Compound, Symmetry, System, Functional, Remark, Result
anatase TiO₂, -, "interstitial Cl (Clᵢ) diffusion, path: the lowest for long-range travel within one plane, charge -1", r²SCAN, a rival form or path lies close; not checked against measurements, "migration volume (positive if pressure raises the barrier) -5.0 Å^3; strain derivative of the migration barrier for biaxial strain in the (001) plane (tensile positive) -79 meV/%; smallest signed change in migration barrier per unit tensile strain over all orientations, uniaxial stress along [100] -91 meV/%; largest (most positive) strain coefficient of the migration energy among orientations, under uniaxial tension along [100] 27 meV/%"
4H-SiC, P63mc, "Sn migration by the vacancy mechanism, path: the lowest for long-range travel within one plane, on Si's site, paired with a vacancy of Si, charge 0", PBEsol, a rival form or path lies close; not checked against measurements, migration volume (positive if pressure raises the barrier) 11.1 Å^3
MnP-type NiSi, Pnma, "V(Ni)-mediated Co(Ni) diffusion, path: the lowest for long-range travel along one line", PBEsol, a rival form or path lies close; not checked against measurements, migration volume (positive if pressure raises the barrier) 1.3 Å^3; strain derivative of the migration barrier for biaxial strain in the (001) plane (tensile positive) -128 meV/%; strain derivative of the migration barrier for uniaxial stress along [100] (tensile strain positive) -48 meV/%
alpha-Al₂O₃, -, "V(O)-mediated S(O) diffusion, path: the lowest for long-range travel, charge +2", r²SCAN, a rival form or path lies close; not checked against measurements, "migration volume (positive if pressure raises the barrier) 4.2 Å^3; strain derivative of the migration barrier for biaxial strain in the (001) plane (tensile positive) -198 meV/%; smallest signed change in migration barrier per unit tensile strain over all orientations, uniaxial stress along [100] -108 meV/%; largest (most positive) strain coefficient of the migration energy among orientations, under uniaxial tension along [100] -34 meV/%"
polar orthorhombic HfO₂, Pca2₁, "V(O)-mediated C(O) diffusion, path: the lowest for long-range travel along one line, charge -2", HSE06, a rival form or path lies close; not checked against measurements, migration volume (positive if pressure raises the barrier) 2.7 Å^3; strain derivative of the migration barrier for biaxial strain in the (001) plane (tensile positive) -254 meV/%; strain derivative of the migration barrier for uniaxial stress along [100] (tensile strain positive) -64 meV/%
GaN, -, "V(Ga)-mediated B(Ga) diffusion, path: the lowest for long-range travel, charge -3", HSE06, a rival form or path lies close; not checked against measurements, "migration volume (positive if pressure raises the barrier) 6.9 Å^3; strain derivative of the migration barrier for biaxial strain in the (001) plane (tensile positive) -179 meV/%; smallest signed change in migration barrier per unit tensile strain over all orientations, uniaxial stress along [100] -109 meV/%; largest (most positive) strain coefficient of the migration energy among orientations, under uniaxial tension along [100] -6 meV/%"
HfZrO₄, Pc, "interstitial P (Pᵢ) diffusion, an ordered alloy, path: the lowest for long-range travel along one line, charge -1", HSE06, a rival form or path lies close; not checked against measurements, migration volume (positive if pressure raises the barrier) 2.7 Å^3; strain derivative of the migration barrier for biaxial strain in the (001) plane (tensile positive) -81 meV/%; strain derivative of the migration barrier for uniaxial stress along [100] (tensile strain positive) -46 meV/%
W, -, "V(W)-mediated Ag(W) diffusion, path: the lowest for long-range travel", r²SCAN, the same calculation in PBEsol missed its lab check, "migration volume (positive if pressure raises the barrier) 1.0 Å^3; lowest slope of migration energy vs. tensile biaxial strain in the (110) plane among hop orientations -100 meV/%; dE_m/dε for in-plane biaxial strain, (110) plane (ε > 0 in tension, max. over orientations) 54 meV/%; smallest signed change in migration barrier per unit tensile strain over all orientations, uniaxial stress along [100] -10 meV/%; largest (most positive) strain coefficient of the migration energy among orientations, under uniaxial tension along [100] -8 meV/%"
CuAu-type InGaAs₂, -, "interstitial La (Laᵢ) diffusion, an ordered alloy, path: the lowest for long-range travel within one plane, charge +3", HSE06, a rival form or path lies close; not checked against measurements, "migration volume (positive if pressure raises the barrier) 2.7 Å^3; strain derivative of the migration barrier for biaxial strain in the (001) plane (tensile positive) -5 meV/%; minimum strain derivative of the migration barrier over orientations, for tensile strain under uniaxial stress along [100] of the tetragonal cell -30 meV/%; upper limit over orientations of the change in hopping barrier per unit tensile strain, uniaxially stressed along [100] of the tetragonal cell 25 meV/%"
alpha-Ti, P63/mmc, "Si migration by the vacancy mechanism, path: the lowest for long-range travel within one plane, on Ti's site, paired with a vacancy of Ti", r²SCAN, a rival form or path lies close; the same calculation in PBEsol missed its lab check, "migration volume (positive if pressure raises the barrier) 2.6 Å^3; strain derivative of the migration barrier for biaxial strain in the (001) plane (tensile positive) -95 meV/%; smallest signed change in migration barrier per unit tensile strain over all orientations, uniaxial stress along [100] -64 meV/%; largest (most positive) strain coefficient of the migration energy among orientations, under uniaxial tension along [100] 38 meV/%"
c-In₂O₃, -, "interstitial Ge (Geᵢ) diffusion, path: the lowest for long-range travel, charge +2", HSE06, a rival form or path lies close; not checked against measurements, "migration volume (positive if pressure raises the barrier) 3.4 Å^3; lowest slope of migration energy vs. tensile biaxial strain in the (001) plane among hop orientations -91 meV/%; dE_m/dε for in-plane biaxial strain, (001) plane (ε > 0 in tension, max. over orientations) 43 meV/%; smallest signed change in migration barrier per unit tensile strain over all orientations, uniaxial stress along [110] -100 meV/%; largest (most positive) strain coefficient of the migration energy among orientations, under uniaxial tension along [110] 56 meV/%"
rock-salt TiN, Fm-3m, "Cu migration by the vacancy mechanism, path: the lowest for long-range travel, on Ti's site, paired with a vacancy of Ti", RPBE, a rival form or path lies close; not checked against measurements, "migration volume (positive if pressure raises the barrier) 7.2 Å^3; lowest slope of migration energy vs. tensile biaxial strain in the (001) plane among hop orientations -187 meV/%; dE_m/dε for in-plane biaxial strain, (001) plane (ε > 0 in tension, max. over orientations) -170 meV/%; smallest signed change in migration barrier per unit tensile strain over all orientations, uniaxial stress along [100] -83 meV/%; largest (most positive) strain coefficient of the migration energy among orientations, under uniaxial tension along [100] -69 meV/%"
Cu, -, "migration of the Cu vacancy, path: a nearest-neighbour hop", r²SCAN, the same calculation in PBEsol missed its lab check, "migration volume (positive if pressure raises the barrier) 1.7 Å^3; lowest slope of migration energy vs. tensile biaxial strain in the (111) plane among hop orientations -25 meV/%; dE_m/dε for in-plane biaxial strain, (111) plane (ε > 0 in tension, max. over orientations) -20 meV/%; smallest signed change in migration barrier per unit tensile strain over all orientations, uniaxial stress along [100] -58 meV/%; largest (most positive) strain coefficient of the migration energy among orientations, under uniaxial tension along [100] 25 meV/%"
Si, -, "interstitial Mn (Mnᵢ) diffusion, path: the lowest for long-range travel, charge +1", HSE06, the same calculation in r2SCAN missed its lab check, "migration volume (positive if pressure raises the barrier) 5.8 Å^3; lowest slope of migration energy vs. tensile biaxial strain in the (001) plane among hop orientations -51 meV/%; dE_m/dε for in-plane biaxial strain, (001) plane (ε > 0 in tension, max. over orientations) -42 meV/%; smallest signed change in migration barrier per unit tensile strain over all orientations, uniaxial stress along [110] -42 meV/%; largest (most positive) strain coefficient of the migration energy among orientations, under uniaxial tension along [110] 3 meV/%"
alpha-Ta, -, "V(Ta)-mediated Au(Ta) diffusion, path: the lowest for long-range travel", PBEsol, this method missed its lab check, "migration volume (positive if pressure raises the barrier) 1.9 Å^3; lowest slope of migration energy vs. tensile biaxial strain in the (110) plane among hop orientations -52 meV/%; dE_m/dε for in-plane biaxial strain, (110) plane (ε > 0 in tension, max. over orientations) 6 meV/%; strain derivative of the migration barrier for uniaxial stress along [100] (tensile strain positive) -6 meV/%"
hafnon (HfSiO₄), -, "interstitial F (Fᵢ) diffusion, path: the lowest for long-range travel along one line, charge +1", PBEsol, a rival form or path lies close; not checked against measurements, "migration volume (positive if pressure raises the barrier) -4.6 Å^3; strain derivative of the migration barrier for biaxial strain in the (001) plane (tensile positive) 36 meV/%; smallest signed change in migration barrier per unit tensile strain over all orientations, uniaxial stress along [100] 1 meV/%; largest (most positive) strain coefficient of the migration energy among orientations, under uniaxial tension along [100] 33 meV/%"
Al, Fm-3m, "Ta migration by the vacancy mechanism, path: the lowest for long-range travel, on Al's site, paired with a vacancy of Al", r²SCAN, the same calculation in PBEsol missed its lab check, "migration volume (positive if pressure raises the barrier) -0.3 Å^3; lowest slope of migration energy vs. tensile biaxial strain in the (111) plane among hop orientations -16 meV/%; dE_m/dε for in-plane biaxial strain, (111) plane (ε > 0 in tension, max. over orientations) 20 meV/%; smallest signed change in migration barrier per unit tensile strain over all orientations, uniaxial stress along [100] -92 meV/%; largest (most positive) strain coefficient of the migration energy among orientations, under uniaxial tension along [100] 47 meV/%"
monoclinic ZrO₂, -, "V(Zr)-mediated Si(Zr) diffusion, path: the lowest for long-range travel within one plane, charge -4", r²SCAN, a rival form or path lies close; not checked against measurements, migration volume (positive if pressure raises the barrier) -15.7 Å^3; strain derivative of the migration barrier for biaxial strain in the (001) plane (tensile positive) 127 meV/%; strain derivative of the migration barrier for uniaxial stress along [100] (tensile strain positive) 23 meV/%
Pt, -, "V(Pt)-mediated Zr(Pt) diffusion, path: the lowest for long-range travel", RPBE, a rival form or path lies close; the same calculation in PBEsol missed its lab check, "migration volume (positive if pressure raises the barrier) 2.2 Å^3; lowest slope of migration energy vs. tensile biaxial strain in the (111) plane among hop orientations -44 meV/%; dE_m/dε for in-plane biaxial strain, (111) plane (ε > 0 in tension, max. over orientations) -3 meV/%; smallest signed change in migration barrier per unit tensile strain over all orientations, uniaxial stress along [100] -82 meV/%; largest (most positive) strain coefficient of the migration energy among orientations, under uniaxial tension along [100] 33 meV/%"
monoclinic Ga₂O₃, -, "V(Ga)-mediated Sc(Ga) diffusion, path: the lowest for long-range travel along one line, charge -3", HSE06, depends on the cell's size; a rival form or path lies close; not checked against measurements, migration volume (positive if pressure raises the barrier) 4.6 Å^3; strain derivative of the migration barrier for biaxial strain in the (001) plane (tensile positive) 51 meV/%; strain derivative of the migration barrier for uniaxial stress along [100] (tensile strain positive) 78 meV/%
Rh, -, "V(Rh)-mediated Ga(Rh) diffusion, path: the lowest for long-range travel", r²SCAN, the same calculation in PBEsol missed its lab check, "migration volume (positive if pressure raises the barrier) 2.3 Å^3; lowest slope of migration energy vs. tensile biaxial strain in the (111) plane among hop orientations -80 meV/%; dE_m/dε for in-plane biaxial strain, (111) plane (ε > 0 in tension, max. over orientations) -37 meV/%; smallest signed change in migration barrier per unit tensile strain over all orientations, uniaxial stress along [100] -104 meV/%; largest (most positive) strain coefficient of the migration energy among orientations, under uniaxial tension along [100] 29 meV/%"
hexagonal La₂O₃, P3̄m1, "interstitial Ga (Gaᵢ) diffusion, path: the lowest for long-range travel within one plane, charge +1", DD-r²SCAN, a rival form or path lies close; not checked against measurements, "migration volume (positive if pressure raises the barrier) 15.2 Å^3; strain derivative of the migration barrier for biaxial strain in the (001) plane (tensile positive) -106 meV/%; smallest signed change in migration barrier per unit tensile strain over all orientations, uniaxial stress along [100] -58 meV/%; largest (most positive) strain coefficient of the migration energy among orientations, under uniaxial tension along [100] 56 meV/%"
Nb, -, "V(Nb)-mediated Si(Nb) diffusion, path: the lowest for long-range travel", PBEsol, an unconfirmed saddle; this method missed its lab check, migration volume (positive if pressure raises the barrier) 2.3 Å^3
GaAs, -, "V(As)-mediated N(As) diffusion, path: the lowest for long-range travel, charge +1", DD-r²SCAN, a rival form or path lies close; the same calculation in r2SCAN missed its lab check, "migration volume (positive if pressure raises the barrier) 9.2 Å^3; lowest slope of migration energy vs. tensile biaxial strain in the (001) plane among hop orientations -78 meV/%; dE_m/dε for in-plane biaxial strain, (001) plane (ε > 0 in tension, max. over orientations) -4 meV/%; smallest signed change in migration barrier per unit tensile strain over all orientations, uniaxial stress along [110] -97 meV/%; largest (most positive) strain coefficient of the migration energy among orientations, under uniaxial tension along [110] 55 meV/%"
alpha-quartz SiO₂, P3₂21, "interstitial K (Kᵢ) diffusion, path: the lowest for long-range travel along one line, charge +1", r²SCAN, depends on the cell's size; not checked against measurements, "migration volume (positive if pressure raises the barrier) 4.0 Å^3; strain derivative of the migration barrier for biaxial strain in the (001) plane (tensile positive) -29 meV/%; smallest signed change in migration barrier per unit tensile strain over all orientations, uniaxial stress along [100] -64 meV/%; largest (most positive) strain coefficient of the migration energy among orientations, under uniaxial tension along [100] 26 meV/%"
Si₂N₂O, Cmc2₁, "interstitial Ti (Tiᵢ) diffusion, path: the lowest for long-range travel along one line, charge +2", r²SCAN, a rival form or path lies close; not checked against measurements, migration volume (positive if pressure raises the barrier) 7.3 Å^3
Mo, -, "V(Mo)-mediated Ge(Mo) diffusion, path: the lowest for long-range travel", PBEsol, this method missed its lab check, "migration volume (positive if pressure raises the barrier) -0.3 Å^3; lowest slope of migration energy vs. tensile biaxial strain in the (110) plane among hop orientations -48 meV/%; dE_m/dε for in-plane biaxial strain, (110) plane (ε > 0 in tension, max. over orientations) 53 meV/%; smallest signed change in migration barrier per unit tensile strain over all orientations, uniaxial stress along [100] -18 meV/%; largest (most positive) strain coefficient of the migration energy among orientations, under uniaxial tension along [100] 12 meV/%"
AlN, -, "interstitial C (Cᵢ) diffusion, path: the lowest for long-range travel within one plane, charge +2", HSE06, a rival form or path lies close; not checked against measurements, "migration volume (positive if pressure raises the barrier) -3.9 Å^3; strain derivative of the migration barrier for biaxial strain in the (001) plane (tensile positive) 130 meV/%; smallest signed change in migration barrier per unit tensile strain over all orientations, uniaxial stress along [100] -26 meV/%; largest (most positive) strain coefficient of the migration energy among orientations, under uniaxial tension along [100] 131 meV/%"
C, Fd3̄m, "interstitial Cr (Crᵢ) diffusion, path: the lowest for long-range travel, charge 0", PBEsol, a rival form or path lies close; the same calculation in r2SCAN missed its lab check, "migration volume (positive if pressure raises the barrier) 0.5 Å^3; lowest slope of migration energy vs. tensile biaxial strain in the (001) plane among hop orientations -98 meV/%; dE_m/dε for in-plane biaxial strain, (001) plane (ε > 0 in tension, max. over orientations) 78 meV/%; smallest signed change in migration barrier per unit tensile strain over all orientations, uniaxial stress along [110] -140 meV/%; largest (most positive) strain coefficient of the migration energy among orientations, under uniaxial tension along [110] 137 meV/%"
Ag, -, "V(Ag)-mediated Au(Ag) diffusion, path: the lowest for long-range travel", r²SCAN, a rival form or path lies close; the same calculation in PBEsol missed its lab check, "migration volume (positive if pressure raises the barrier) 3.4 Å^3; lowest slope of migration energy vs. tensile biaxial strain in the (111) plane among hop orientations -25 meV/%; dE_m/dε for in-plane biaxial strain, (111) plane (ε > 0 in tension, max. over orientations) -22 meV/%; smallest signed change in migration barrier per unit tensile strain over all orientations, uniaxial stress along [100] -53 meV/%; largest (most positive) strain coefficient of the migration energy among orientations, under uniaxial tension along [100] 22 meV/%"
Au, -, "V(Au)-mediated Cu(Au) diffusion, path: the lowest for long-range travel", PBEsol, a rival form or path lies close; this method missed its lab check, "migration volume (positive if pressure raises the barrier) 2.9 Å^3; lowest slope of migration energy vs. tensile biaxial strain in the (111) plane among hop orientations -27 meV/%; dE_m/dε for in-plane biaxial strain, (111) plane (ε > 0 in tension, max. over orientations) -13 meV/%; smallest signed change in migration barrier per unit tensile strain over all orientations, uniaxial stress along [100] -40 meV/%; largest (most positive) strain coefficient of the migration energy among orientations, under uniaxial tension along [100] 17 meV/%"
fcc Ir, Fm-3m, "Ge migration by the vacancy mechanism, path: the lowest for long-range travel, on Ir's site, paired with a vacancy of Ir", RPBE, the same calculation in PBEsol missed its lab check, "migration volume (positive if pressure raises the barrier) 2.8 Å^3; lowest slope of migration energy vs. tensile biaxial strain in the (111) plane among hop orientations -153 meV/%; dE_m/dε for in-plane biaxial strain, (111) plane (ε > 0 in tension, max. over orientations) -29 meV/%; smallest signed change in migration barrier per unit tensile strain over all orientations, uniaxial stress along [100] -112 meV/%; largest (most positive) strain coefficient of the migration energy among orientations, under uniaxial tension along [100] 17 meV/%"